{"compound": "MnAuGa", "space_group": "P-6m2, #187", "method": "DFT-r2SCAN", "principal EFG component Vzz at the Au site [×10²¹ V/m²]": 14.9, "EFG asymmetry (Au)": 0.00}
{"compound": "CaMgAu2Al2", "space_group": "P-3m1, #164", "method": "DFT-r2SCAN", "principal EFG component Vzz at the Au site [×10²¹ V/m²]": 18.1, "EFG asymmetry (Au)": 0.00, "Au quadrupolar coupling magnitude [MHz]": 239, "frequency of the uppermost Au NQR line [MHz]": 120}
{"compound": "Y2AgAu", "space_group": "P4/mmm, #123", "method": "DFT-r2SCAN", "principal EFG component Vzz at the Au site [×10²¹ V/m²]": -4.94, "EFG asymmetry (Au)": 0.00, "Au quadrupolar coupling magnitude [MHz]": 65.3}
{"compound": "Sr2CuAuP2", "space_group": "P-6m2, #187", "method": "DFT-r2SCAN", "principal EFG component Vzz at the Au site [×10²¹ V/m²]": 61.4, "EFG asymmetry (Au)": 0.00, "Au quadrupolar coupling magnitude [MHz]": 812, "frequency of the uppermost Au NQR line [MHz]": 406}
{"compound": "Mo2Pd6Pt", "space_group": "C2/m, #12", "method": "DFT-r2SCAN", "principal EFG component Vzz at the Pt site [×10²¹ V/m²]": -13.4, "EFG asymmetry (Pt)": 0.37}
{"compound": "Sc2HfNiIr2Al3", "space_group": "Amm2", "method": "DFT-r2SCAN", "principal EFG component Vzz at the Hf site [×10²¹ V/m²]": 13.0, "EFG asymmetry (Hf)": 0.84}
{"compound": "BaIr2GeP", "space_group": "I4mm, #107", "method": "DFT-r2SCAN", "principal EFG component Vzz at the Ir site [×10²¹ V/m²]": 11.9, "EFG asymmetry (Ir)": 0.41}
{"compound": "Sr7Ca2", "space_group": "P-31m", "method": "DFT-r2SCAN", "principal EFG component Vzz at the Ca site [×10²¹ V/m²]": -0.07, "EFG asymmetry (Ca)": 0.00, "Ca quadrupolar coupling magnitude [MHz]": 0.065, "frequency of the uppermost Ca NQR line [MHz]": 0.014}
{"compound": "NaHgAuS2", "space_group": "Pccm", "method": "r2SCAN+rVV10", "principal EFG component Vzz at the Hg site [×10²¹ V/m²]": -12.8, "EFG asymmetry (Hg)": 0.51}
{"compound": "Mo12PtGe3", "space_group": "Pmmm, #47", "method": "DFT-r2SCAN", "principal EFG component Vzz at the Pt site [×10²¹ V/m²]": 1.41, "EFG asymmetry (Pt)": 0.57}
{"compound": "Y3IrSe2", "space_group": "Fddd, #70", "method": "DFT-r2SCAN", "principal EFG component Vzz at the Ir site [×10²¹ V/m²]": -5.01, "EFG asymmetry (Ir)": 0.15, "Ir quadrupolar coupling magnitude [MHz]": 98.8, "frequency of the uppermost Ir NQR line [MHz]": 49.6}
{"compound": "CaRhIr2B2", "space_group": "Cmmm", "method": "DFT-r2SCAN", "principal EFG component Vzz at the Rh site [×10²¹ V/m²]": -1.28, "EFG asymmetry (Rh)": 0.88}
{"compound": "Ti4NiAu", "space_group": "P4/mmm, #123", "method": "DFT-r2SCAN", "principal EFG component Vzz at the Au site [×10²¹ V/m²]": -17.4, "EFG asymmetry (Au)": 0.00}
{"compound": "Y2Sc3Sb2", "space_group": "C2/m, #12", "system": "121Sb Mössbauer spectroscopy", "method": "r2SCAN+rVV10", "principal EFG component Vzz at the Sb site [×10²¹ V/m²]": 7.64}
{"compound": "AcHgH2F8", "space_group": "P-1, #2", "method": "DFT-r2SCAN", "principal EFG component Vzz at the Hg site [×10²¹ V/m²]": -22.9, "EFG asymmetry (Hg)": 0.83, "Hg quadrupolar coupling magnitude [MHz]": 214, "frequency of the uppermost Hg NQR line [MHz]": 119}
{"compound": "SrAuGa2Al", "space_group": "Imm2", "method": "DFT-r2SCAN", "principal EFG component Vzz at the Au site [×10²¹ V/m²]": -9.50, "EFG asymmetry (Au)": 0.08}
{"compound": "TlSbTeSe", "space_group": "R3m, #160", "method": "r2SCAN+rVV10", "principal EFG component Vzz at the Te site [×10²¹ V/m²]": 0.58, "EFG asymmetry (Te)": 0.00}
{"compound": "Ru3PtAl4", "space_group": "Pmmm, #47", "method": "DFT-r2SCAN", "principal EFG component Vzz at the Pt site [×10²¹ V/m²]": 19.6, "EFG asymmetry (Pt)": 0.30}
{"compound": "Y2PtGa10", "space_group": "I4/mmm", "method": "DFT-r2SCAN", "principal EFG component Vzz at the Pt site [×10²¹ V/m²]": 8.18, "EFG asymmetry (Pt)": 0.00}
{"compound": "Sc2MnPtC", "space_group": "P4/mmm, #123", "method": "DFT-r2SCAN", "principal EFG component Vzz at the Pt site [×10²¹ V/m²]": 15.8, "EFG asymmetry (Pt)": 0.15, "principal EFG component Vzz at the C site [×10²¹ V/m²]": -0.51, "EFG asymmetry (C)": 0.14}
{"compound": "Y3Pt2Ge4", "space_group": "C2/m, #12", "method": "DFT-r2SCAN", "principal EFG component Vzz at the Pt site [×10²¹ V/m²]": 26.8, "EFG asymmetry (Pt)": 0.21}
{"compound": "SrIrAl2", "space_group": "Cmcm", "method": "DFT-r2SCAN", "principal EFG component Vzz at the Ir site [×10²¹ V/m²]": 20.4, "EFG asymmetry (Ir)": 0.07}
{"compound": "Rh2RuIrSe8", "space_group": "P2/m, #10", "method": "DFT-r2SCAN", "principal EFG component Vzz at the Ir site [×10²¹ V/m²]": -10.9, "EFG asymmetry (Ir)": 0.34, "Ir quadrupolar coupling magnitude [MHz]": 214, "frequency of the uppermost Ir NQR line [MHz]": 109}
{"compound": "BaPt2Ge2", "space_group": "C2/m, #12", "method": "DFT-r2SCAN", "principal EFG component Vzz at the Pt site [×10²¹ V/m²]": 22.5, "EFG asymmetry (Pt)": 0.54}
{"compound": "SrHfPt2", "space_group": "P4/mmm, #123", "method": "DFT-r2SCAN", "principal EFG component Vzz at the Hf site [×10²¹ V/m²]": 13.5}
{"compound": "HfCuAu2", "space_group": "Pmmn, #59", "method": "DFT-r2SCAN", "principal EFG component Vzz at the Hf site [×10²¹ V/m²]": 3.26, "EFG asymmetry (Hf)": 0.21, "Hf quadrupolar coupling magnitude [MHz]": 265, "frequency of the uppermost Hf NQR line [MHz]": 56.6}
{"compound": "NbPtAu", "space_group": "Cmcm", "method": "DFT-r2SCAN", "principal EFG component Vzz at the Pt site [×10²¹ V/m²]": 1.88, "EFG asymmetry (Pt)": 0.10}
{"compound": "HgCoBr4", "space_group": "P-42c, #112", "method": "r2SCAN+U+rVV10", "principal EFG component Vzz at the Hg site [×10²¹ V/m²]": 1.00, "EFG asymmetry (Hg)": 0.00, "Hg quadrupolar coupling magnitude [MHz]": 9.35, "frequency of the uppermost Hg NQR line [MHz]": 4.68}
{"compound": "ZrRhPtZn", "space_group": "I-4m2, #119", "method": "DFT-r2SCAN", "principal EFG component Vzz at the Pt site [×10²¹ V/m²]": 9.68, "EFG asymmetry (Pt)": 0.00}
{"compound": "HgCrCl3", "space_group": "R-3", "method": "r2SCAN+U+rVV10", "principal EFG component Vzz at the Hg site [×10²¹ V/m²]": 4.25, "EFG asymmetry (Hg)": 0.00, "Hg quadrupolar coupling magnitude [MHz]": 39.8, "frequency of the uppermost Hg NQR line [MHz]": 19.9}
{"compound": "TiTaAuC", "space_group": "R3m, #160", "method": "DFT-r2SCAN", "principal EFG component Vzz at the Au site [×10²¹ V/m²]": -37.0, "EFG asymmetry (Au)": 0.00, "Au quadrupolar coupling magnitude [MHz]": 490, "frequency of the uppermost Au NQR line [MHz]": 245}
{"compound": "BaIrInGe", "space_group": "P4/nmm, #129", "method": "DFT-r2SCAN", "principal EFG component Vzz at the Ir site [×10²¹ V/m²]": 11.8, "EFG asymmetry (Ir)": 0.00}